compound	space group	case	functional	remark	photon energy at which absorption reaches 1 per μm [eV]
InCa4TlLi2O8	I4mm	gap: HSE06, wavelength: 589, thickness: 500	r2SCAN+rVV10 with independent particles and HSE06's gap, where absorption reaches 1 per μm	by direct transitions alone, 0.53 eV above the indirect gap	1.57
Hg2Ta2O7	Fd-3m	gap: HSE06, wavelength: 589, thickness: 500	r2SCAN with independent particles and HSE06's gap, where absorption reaches 1 per μm	by direct transitions alone, 0.62 eV above the indirect gap	2.71